DFT results

At the r²SCAN level, triclinic Mo₂ULi₂O₁₀ in P1̄, triclinic shows a 44 component of the elastic stiffness tensor in Voigt notation of 30.5 GPa, a 55 component of the elastic stiffness tensor in Voigt notation of 13.8 GPa, a 66 component of the elastic stiffness tensor in Voigt notation of 14.2 GPa, a 14 component of the elastic stiffness tensor in Voigt notation of -2.7 GPa, a 15 component of the elastic stiffness tensor in Voigt notation of -2.2 GPa and a 16 component of the elastic stiffness tensor in Voigt notation of 9.9 GPa.
According to r²SCAN, monoclinic Cr₂Dy₂C₃ in C2/m, monoclinic has a 44 component of the elastic stiffness tensor in Voigt notation of 56.4 GPa, a 55 component of the elastic stiffness tensor in Voigt notation of 91.2 GPa, a 66 component of the elastic stiffness tensor in Voigt notation of 97.8 GPa, a 15 component of the elastic stiffness tensor in Voigt notation of -33.1 GPa, a 25 component of the elastic stiffness tensor in Voigt notation of 12.2 GPa and a 35 component of the elastic stiffness tensor in Voigt notation of 28.3 GPa.
According to r2SCAN+U, triclinic FeTi₃Sn₂P₆O₂₄ in P1, triclinic has a 11 component of the elastic stiffness tensor in Voigt notation of 96.2 GPa, a 12 component of the elastic stiffness tensor in Voigt notation of 3.3 GPa, a 13 component of the elastic stiffness tensor in Voigt notation of 37.9 GPa, a 22 component of the elastic stiffness tensor in Voigt notation of 99.3 GPa, a 23 component of the elastic stiffness tensor in Voigt notation of 36.9 GPa and a 33 component of the elastic stiffness tensor in Voigt notation of 119 GPa.
According to r²SCAN, monoclinic WYO₄Br in C2/m, monoclinic (remark: elastically unstable) has a 44 component of the elastic stiffness tensor in Voigt notation of 13.4 GPa, a 55 component of the elastic stiffness tensor in Voigt notation of 32.2 GPa, a 66 component of the elastic stiffness tensor in Voigt notation of 0.6 GPa, a 15 component of the elastic stiffness tensor in Voigt notation of 9.3 GPa, a 25 component of the elastic stiffness tensor in Voigt notation of -0.3 GPa and a 35 component of the elastic stiffness tensor in Voigt notation of -6.5 GPa.